an O vacancy with added 2 F near the interface of orthorhombic HfO2(100) on amorphous SiO2, 0.7 Å into the orthorhombic HfO2 from interface 1 by DFT (r2SCAN) (remark: one site in one model; includes a wider rearrangement of the stack; involves a charge at which the stack's own anions bond to each other; the same calculation in HSE06 missed its lab check) => transition level above valence band of orthorhombic HfO2 (+2/+1) 0.82 eV